An As interstitial defect (Asᵢ) in wurtzite GaN (charge state +3) was studied in r²SCAN, where its distance from As to N (the nearest N) equals 1.79 Å, its stretching force constant between As and N (the nearest N) equals 19.9 eV/Å², its distance from As to N (the 2nd nearest N) equals 2.03 Å, its stretching force constant between As and N (the 2nd nearest N) equals 3.3 eV/Å², its distance from As to N (the 3rd nearest N) equals 2.18 Å and its stretching force constant between As and N (the 3rd nearest N) equals 0.4 eV/Å².